Simulation summary

Compound, Symmetry, System, Method, Density of electronic states g(E) within roughly 0.4 eV on either side of the Fermi level [states/eV per atom], Spin polarization ratio near the Fermi energy [%], Largest local spin magnetic moment μ_spin [Bohr magnetons], Strain energy E_s [meV/atom], avg. in-plane stress (+ = tension) [GPa]
Ir4CoCu4Al7, Cmm2, "-2.25% biaxial strain in the (100) plane, other dimensions held", DFT (LDA), 0.436, -33.74, 1.258, 20.33, -11.76